Simulation summary

We ran r2SCAN+U on Mn₄B₆PoO₁₂ (I4̄3m) and found that its volumetric mass density is 4.55 g/cm³.

When TaZn (Pmna) is calculated with r²SCAN, the volumetric mass density is 13.15 g/cm³, the decomposition energy (negative if stable) is 32 meV/atom, the cohesive energy (E_coh) is 4.83 eV/atom and the electronic DOS g(EF) is 0.52 per eV per atom.

We ran r2SCAN+U on TiCaP₂O₆ (P312) and found that its total magnetic moment per atom is 0.00 Bohr magnetons per atom.

When Os₄Co₃KO₁₂ (Im3̄) is calculated with r²SCAN, the bulk modulus is 221 GPa.

When Cu₂MnP₂O₈ (P1̄) is calculated with r2SCAN+U, the shear modulus G is 39 GPa and the Young's modulus of elasticity is 102 GPa.

We ran r2SCAN+rVV10 on CmSI (Pmmn) and found that its bulk modulus is 20 GPa.

When Bi₂AgSbO₆ (R3̄m) is calculated with r2SCAN+rVV10, the total magnetic moment per atom is 0.00 Bohr magnetons per atom.

When SnBi₂Te₅ (C2) is calculated with r2SCAN+rVV10, the heat of formation is -0.23 eV/atom.